Computed values

At the r2SCAN level, monoclinic Cs₂ThBr₂I₄ in C2/m shows a formation enthalpy of -1.95 eV per atom.

According to r2SCAN, trigonal CsRbLiRhBr₆ in P3m1 (biaxially strained by -1.5% in the (112̄0) plane) (remark: without LO-TO splitting) has an ω_max(Γ) of 297 cm⁻¹.

According to SOGGA, tetragonal barium cobalt gold nitride (Ba₂CoAuN) in P4/mmm has an average volume per atom of 22.1 A^3/atom.

At the r2SCAN level, monoclinic Rh₂As₂SeS in P2₁ shows a highest zone-center phonon frequency of the computed cell of 361.3 cm⁻¹ and an enthalpy of mixing ΔH_mix from the P213 end members RhAsS and RhAsSe of 12.08 meV atom⁻¹.

At the r2SCAN level, monoclinic Ag₂Sc₂S₃Se in C2 (biaxially strained by -2% in the (001) plane) shows a minimum optical phonon frequency ω_min at the Γ point (imaginary modes negative) of 20.85 cm⁻¹, a mean electronic dielectric constant ε_∞ of 6.090 and a direction-averaged n(0) of 2.468.

According to PBEsol, cubic gadolinium scandium sulfide (Gd₃ScS) in Pm3̄m has a minimum optical phonon frequency ω_min at the Γ point (imaginary modes negative) of 55.55 cm⁻¹.

At the revTPSS level, tetragonal cadmium tin antimonide (Cd₄SnSb) in P4/mmm shows a formation enthalpy of 0.13 eV per atom.

According to PBEsol, monoclinic actinium lutetium oxide (Ac₃LuO₆) in Cm has a bulk modulus B_0 of 89 GPa.

According to HSE12, hexagonal zinc molybdenum nitride (ZnMoN₂) in P6₃/mmc (+1% biaxial strain in (0001), no Poisson relaxation) has a calculated smallest direct gap of 2.605 eV.

At the r2SCAN+SOC level, C54 TiGe2 in Fddd (+1% biaxial strain in the (001) plane, other dimensions held) shows a near-Fermi-level density of states (DOS, window half-width ≈ 0.2 eV) of 0.336 states/eV per atom, an energy difference ΔE with respect to the unstrained lattice of 2.441 meV atom⁻¹ and an average in-plane normal stress (+ tensile, − compressive) of 2.456 GPa.

At the PBEsol level, Ga2Al2As3Sb in Amm2 shows a Debye temperature from elastic wave velocities of 320.9 K.

At the optB86b-vdW level, monoclinic WMo₂S₄Te₂ in Cm (under uniaxial strain of +2% in the [010] direction, other dimensions fixed) shows a calculated band-gap energy of 0.72 eV.

At the PBEsol level, PtPd in P-6m2 (remark: without LO-TO splitting) shows an ω_max(Γ) of 208 cm⁻¹.

According to PBEsol, trigonal TaW₃C₂N₂ in P3m1 has a formation enthalpy of -0.36 eV per atom.

At the PBEsol level, tetragonal barium strontium nickel silicide (BaSr₃Ni₄Si₄) in I4mm (pressurized to 1 GPa) (remark: without LO-TO splitting) shows an ω_max(Γ) of 364 cm⁻¹.

According to LDA, rhombohedral YAsO₃ in R3m has a total (electronic + ionic) dielectric constant of 7.3.

According to PET-OMAD-S (machine-learned potential), monoclinic K₄AuBr₂Cl in P2/m has a minimum optical phonon frequency ω_min at the Γ point (imaginary modes negative) of 32.62 cm⁻¹.

According to MACE-MPA-0 (machine-learned potential), AuInS2 in P42/m has a bulk modulus B_0 of 9 GPa.

According to r2SCAN, tetragonal Sc₈Zr₂LiZn intermetallic in I4/mmm has a minimum optical phonon frequency ω_min at the Γ point (imaginary modes negative) of 78.04 cm⁻¹.

According to HSE06, Zn5Se2Te3 in I-4m2 has a calculated smallest direct gap of 1.986 eV, a directional harmonic mean hole mass ⟨1/m_h*⟩⁻¹ of 0.275 m_0, an isotropic shear modulus μ (Hill approximation) of 25.85 GPa, a Young's modulus E in the Hill approximation of 66.64 GPa, a C11 of 93.70 GPa and a C12 of 24.03 GPa.

At the MACE-MPA-0+D3(BJ) (machine-learned potential) level, rhombohedral Lu₂BiPO₆ in R3m shows a formation enthalpy of -2.72 eV per atom.

At the MACE-MPA-0 (machine-learned potential) level, tetragonal CsKIn₂Pb₂ intermetallic in P4mm (shear strain of +3.38% between the [100] and [001] directions) (remark: without LO-TO splitting) shows an ω_max(Γ) of 104 cm⁻¹.

At the rigid-ion Morse (force field) level, rhombohedral CaMnSi₂O₆ in R3̄ (uniaxial strain ε = -1% along [112̄0]) (remark: without LO-TO splitting) shows an ω_max(Γ) of 923 cm⁻¹.

At the LDA level, tetragonal V₂Ru intermetallic in I4/mmm shows an average volume per atom of 12.6 A^3/atom.